Computed values

| formula | symmetry | case | theory | result |
|---|---|---|---|---|
| Ag2 Cu1 Fr1 S2 | C2/m | - | DD-RSH-CAM | theoretical VBM–CBM gap 3.93 eV |
| O8 Si1 Sn2 Zn2 | C2/m | - | HSE06 | theoretical minimum direct energy gap 3.429 eV |
| C2 Ga4 S1 Se1 | I-4 | on the lattice of Al4C2SSe | PBEsol | bulk modulus 140 GPa |
| F6 Mg1 Ti1 | Fm-3m | - | MACE-MPA-0 (machine-learned potential) | bulk modulus 74 GPa |